Compound  Symmetry  Case  Functional  Remark  Energy of substitution [eV]
Co3Si  No. 194  W incorporated on the Co sublattice (W_{Co}), 1 in 18  LDA  doubtful: it includes the strain energy of another functional's geometry  0.63
chalcopyrite-type ZnSnSb2  -  Pd incorporated on the Zn sublattice (Pd_{Zn}), 1 in 10  r2SCAN  doubtful  0.38
Ba6NiCu  No. 163  Zn incorporated on the Ni sublattice (Zn_{Ni}), 1 in 4  r2SCAN  -  -0.22
Sc6CoAg2  No. 38  Y incorporated on the Sc sublattice (Y_{Sc}) (site 2 of 4), 1 in 18  r2SCAN  doubtful: the cells may differ in a second way, such as a distortion that only some of them made, so their differences needn't come from the stated change  0.13
HfZrCTe  P63mc  P substituting for Te, 1 in 8  PBEsol  -  -0.54
Cs2Rb2OBr2  No. 139  Cl incorporated on the O sublattice (Cl_{O}), 1 in 5  LDA  doubtful: it includes the strain energy of another functional's geometry  -0.02
Nb2AlC MAX phase  No. 194  Ag incorporated on the Al sublattice (Ag_{Al}), 1 in 8  HSE06  doubtful  1.68
NpN  No. 225  Hf incorporated on the Np sublattice (Hf_{Np}), 1 in 16  BEEF-vdW  doubtful: it includes the strain energy of another functional's geometry  -1.01
TaSe2  No. 187  Nb incorporated on the Ta sublattice (Nb_{Ta}) (site 1 of 3), 1 in 12  PBEsol  doubtful: it includes the strain energy of another functional's geometry  -0.11
YAlGe  No. 139  Hf incorporated on the Y sublattice (Hf_{Y}), 1 in 10  HSE06  doubtful: it includes the strain energy of another functional's geometry  0.95
Sr2OTe  No. 63  Sb incorporated on the Te sublattice (Sb_{Te}), 1 in 8  rev-vdW-DF2  doubtful: it includes the strain energy of another functional's geometry  2.12
PuS  Fm-3m  Se substituting for S, 1 in 16  LDA  doubtful: it includes the strain energy of another functional's geometry  0.93
InS  No. 58  Al incorporated on the S sublattice (Al_{S}), 1 in 16  r2SCAN+SOC  -  4.17
La2AgCu3Al4  P-4m2  Au substituting for Ag, 1 in 4  PET-OMat-S (machine-learned potential)  -  -0.98
ScAlN2  P3m1  In substituting for Al (site 1 of 2), 1 in 8  SevenNet-0 (machine-learned potential)  -  2.89
Nb4O5  P42/nmc  C substituting for O (site 2 of 2), 1 in 20  r2SCAN  -  5.61